Simulation summary

According to LDA, GeSi7 in R3 has a density of states within about 0.2 eV of the Fermi energy of 0.103 states/eV per atom.
According to RPBE, Fe5Co4Ni in P4/mmm has a density of states within about 0.2 eV of the Fermi energy of 0.856 states/eV per atom, a spin polarisation near the Fermi level of -67.65 % and a largest single-site spin moment (m_max) of 2.777 μB.